Simulation summary

formula & symmetry & system & method & remark & formation energy per atom [eV atom⁻¹] & experiment \\
\hline
MgBe$_3$Po$_4$ & No. 215 & - & BEEF-vdW & - & -0.10 & - \\
CsCl-type VRu & - & started as CsCl type & RPA@r²SCAN & - & -0.29 & - \\
Sc$_3$As$_2$Te & No. 164 & - & PET-MAD-S 1.6 (machine-learned potential) & - & -1.55 & - \\
eta-Cu$_2$In & - & - & RPA@r²SCAN & - & 0.00 & formation enthalpy = -24 kJ/mol (η) \\
BeMg$_2$SeTe$_2$ & No. 44 & - & DFT-PBEsol & - & -0.72 & - \\
Pt$_2$Cu$_3$ & No. 166 & - & mBEEF & doubtful: it includes the strain energy of another functional's geometry & -0.07 & - \\
Ni$_5$Cu$_3$ & No. 65 & - & DFT-PBEsol & - & 0.04 & - \\
Ba$_3$BiAs$_4$ & No. 71 & - & hybrid DFT (HSE06) & - & -0.94 & - \\
Fe$_4$N$_3$ & No. 139 & spins ferromagnetic & RPA@PBEsol & doubtful: it includes the strain energy of another functional's geometry & 0.16 & - \\
PtIr$_2$Si$_2$ & No. 164 & - & PET-OMat-S (machine-learned potential) & - & -0.58 & - \\
1T-palladium diselenide & No. 164 & - & vdW-DF2 & - & -0.25 & - \\
K$_2$HgSiSe$_4$ & No. 121 & - & DFT (r2SCAN) & - & -0.90 & - \\